First-principles data

formula & system & functional & remark & result \\
\hline
P substituting for Si at the (211) twin boundary in C11b WSi2 & substituting for Si 2.0 Å from the boundary plane, one solute atom per 0.85 nm² & DFT (r2SCAN) & not checked against measurements & impurity segregation energy with respect to a substitutional lattice site in bulk WSi2 (negative if bound) -0.04 eV \\
Si-site P at the commensurate tetragonal WSi2(110)/TiN(111) heterointerface, N-terminated on the TiN side & one solute atom per 0.71 nm², matched at 4:9 surface cells, rotated by 0.2°, TiN strained by 1.2% and 0.4% & RPBE & not checked against measurements; an idealized interface, with no sites tried inside the TiN & solute segregation energy to the energetically preferred site from a substitutional site in bulk WSi2 (negative if bound) -0.71 eV \\
Al substituting for W at the coincidence interface of tetragonal WSi2(110) with Ta-terminated WC-type TaN(0001) & substituting on the most open W site, one solute atom per 0.71 nm², matched at 4:9 surface cells, rotated by 0.2°, TaN strained by 3.1% and 2.3% & DFT (r2SCAN) & not checked against measurements; an idealized interface, with no sites tried inside the TaN & impurity segregation energy with respect to a substitutional lattice site in bulk WSi2 (negative if bound) -2.12 eV \\